Computed values

Task: estimate the r²SCAN+rVV10 result for initially bare Si0.5Ge0.5(100), with buckled dimers (p(2×2)), after adsorbing 13.1 F per nm² (1.23 nm² slab cell) (remark: a rebuilt layer, which a real surface needn't reach; from a provisional projection; one random arrangement of the alloy).
Answer: mean ICOHP of the intact back bonds to Ge before the modification (lifted surface Si bonded to 3 F of the added atoms) -4.96 eV and mean ICOHP of the intact back bonds to Ge after the modification (lifted surface Si bonded to 3 F of the added atoms) -6.07 eV

Q: What does r²SCAN+rVV10 give for Ge(100)-p(2×2) + 1.6 H/nm², adsorbed on the bare buckled-dimer surface (1.28 nm² slab cell) (remark: from a provisional projection)?
A: The mean ICOHP of the intact back bonds to Ge before the modification (surface Ge bonded to 1 H of the added atoms) is -4.86 eV and the mean ICOHP of the intact back bonds to Ge after the modification (surface Ge bonded to 1 H of the added atoms) is -5.01 eV.